Computed values

r²SCAN+rVV10 shifted to the HSE06 gap predicts that C15H15NO4 [P-1, No. 2] has a refractive index at 589 nm in a direction 32° from the a axis of 1.64, a n at 589 nm along the indicatrix axis 48° from the crystallographic c axis of 1.90 and a principal refractive index at 589 nm (34° from b) of 1.99.

r²SCAN+rVV10 shifted to the HSE06 gap gives C10H8Cl2Cu2N2 [P21/c, No. 14] a refractive index at 589 nm in a direction 19° from the a axis of 1.83, a n at 589 nm along the indicatrix axis 20° from the crystallographic c axis of 2.05 and a refractive index along the b axis at 589 nm of 3.14.

r²SCAN shifted to the HSE06 gap predicts that RbKCdSn [Amm2] has a refractive index na at 589 nm of 4.38, a refractive index along the b axis at 589 nm of 2.40 and a RI at 589 nm (along c) of 4.87.

r²SCAN shifted to the HSE06 gap gives CdO8Pb2U [Cmmm, No. 65] a refractive index na at 589 nm of 2.33, a refractive index along the b axis at 589 nm of 2.25 and a RI at 589 nm (along c) of 2.43.

r²SCAN+U shifted to the HSE06 gap gives MgO10P2V2 [C2/m, No. 12] a refractive index along the b axis at 589 nm of 1.72, a refractive index at 589 nm in a direction 21° from the a axis of 1.74 and a n at 589 nm along the indicatrix axis 26° from the crystallographic c axis of 1.85.

r²SCAN+rVV10 shifted to the HSE06 gap predicts that Se3SnSr [Pnma, No. 62] has a refractive index na at 589 nm of 3.58, a refractive index along the b axis at 589 nm of 3.89 and a RI at 589 nm (along c) of 3.42.

r²SCAN shifted to the HSE06 gap predicts that calcium zincate (CaZn2(OH)6·2H2O) has a refractive index at 589 nm normal to the ab plane of 1.56, a refractive index along the b axis at 589 nm of 1.57 and a refractive index na at 589 nm of 1.58.

r²SCAN shifted to the HSE06 gap predicts that Ba3ScRhO6 [R-3c] has an ordinary refractive index at 589 nm of 2.12 and a RI at 589 nm (along c) of 2.27.

r²SCAN+rVV10 shifted to the HSE06 gap gives Br8K2PbPu [P2/m, No. 10] a refractive index at 589 nm in a direction 40° from the a axis of 1.90, a refractive index along the b axis at 589 nm of 2.00 and a n at 589 nm along the indicatrix axis 44° from the crystallographic c axis of 2.13.

r²SCAN shifted to the HSE06 gap with spin–orbit coupling gives AtNZr [Pmmn, No. 59] a refractive index na at 589 nm of 3.21, a refractive index along the b axis at 589 nm of 2.60 and a RI at 589 nm (along c) of 2.72.

r²SCAN+U shifted to the HSE06 gap predicts that CaFeO14P4V [P1, No. 1] has a principal refractive index at 589 nm (47° from b) of 1.71, a principal refractive index at 589 nm (46° from b) of 1.73 and a n at 589 nm along the indicatrix axis 42° from the crystallographic c axis of 1.76.

r²SCAN+rVV10 shifted to the HSE06 gap predicts that Cl4H2PrTb [P-6m2, No. 187] has an ordinary refractive index at 589 nm of 2.05 and a RI at 589 nm (along c) of 1.90.

r²SCAN+rVV10 shifted to the HSE06 gap gives MgHg2CdS4 [I-42m] an ordinary refractive index at 589 nm of 2.69 and a RI at 589 nm (along c) of 2.70.

r²SCAN shifted to the HSE06 gap gives Au2CdF8 [P4/mcc, No. 124] an ordinary refractive index at 589 nm of 1.65 and a RI at 589 nm (along c) of 1.76.

r²SCAN shifted to the HSE06 gap gives Ac2MgMnS5 [Cmc21, No. 36] a refractive index na at 589 nm of 2.55, a refractive index along the b axis at 589 nm of 2.52 and a RI at 589 nm (along c) of 2.52.

r²SCAN+rVV10 shifted to the HSE06 gap predicts that Br3PbTl [R3c, No. 161] has an ordinary refractive index at 589 nm of 2.31 and a RI at 589 nm (along c) of 2.24.